Computed values

At the r²SCAN level, Na substituting for In in CuAu-ordered CuInS2 (P-4m2) (1 in 8) shows a substitution energy of 0.44 eV.
According to LDA, a sheet of CrSeI (No. 11) (2 layers) has a largest local magnetic moment (spin contribution) of 3.402 μ_B.
According to r²SCAN, an iron atom occupying a cobalt lattice site (site 6 of 6) in Co$_3$IrRu$_3$ (No. 156) (5.56% Fe) has a lattice parameter a of 2.660 Å, a unit cell dimension c of 28.94 Å, a doped-site bond distance d$_{avg}$, averaged over the 12 nearest neighbours of 2.603 Å and a volumetric strain based on volume per atom of 0.286 %.
According to LDA, a (110) film of Ga$_4$Ca$_3$Si$_2$ (about 8 Å thick (on the ordered crystal's own axes), with Y for the outermost Ca) has a DOS within ~0.2 eV of E$_F$ of 0.376 states/eV per atom.
According to HISS, Se substituting for O in Ag2AsOF5 (Imm2) (1 in 4) has a theoretical largest energy gap near the Fermi level of 3.065 eV and a theoretical electronic gap between occupied and empty levels of 3.065 eV.
At the BLYP level, chalcopyrite-type CuPN$_2$ shows a theoretical largest energy gap near the Fermi level of 2.066 eV and a theoretical electronic gap between occupied and empty levels of 2.066 eV.
According to rev-vdW-DF2, a scandium atom occupying an antimony lattice site (site 1 of 3) in SbTe (No. 164) (1 in 18) has a theoretical electronic gap between occupied and empty levels of 0.063 eV.
According to vdW-DF3-opt1, SnGe$_4$C$_2$Si (No. 82) (remark: doubtful: it includes the strain energy of another functional's geometry) has an E$_f$ of 0.46 eV atom⁻¹.
At the GGA-PBEsol level, a neutral magnesium vacancy in PdZrMg (No. 157) (27-atom cell, from the pure elements) shows a formation energy of 0.11 eV.
At the PBEsol+DMFT level, a (100)-oriented surface of RhBaGe$_3$ (No. 107) (4.5 Å film) shows a maximum dynamically screened moment of a d shell in the paramagnetic state of 0.073 μ_B, a maximum instantaneous local moment of a d shell of 1.163 μ_B and a mass enhancement factor of 1.040.
According to r²SCAN+D3(BJ)-ATM, a sulfur atom occupying an oxygen lattice site (site 3 of 3) in V$_2$Y$_2$O$_7$ (No. 12) (1 in 21) has a total magnetic moment per cell of 6 μ_B and a largest local magnetic moment (spin contribution) of 1.223 μ_B.
According to r²SCAN+D3(BJ), NbZrO$_4$ (No. 12) has a mean atomic volume of 13.9 Å³ per atom.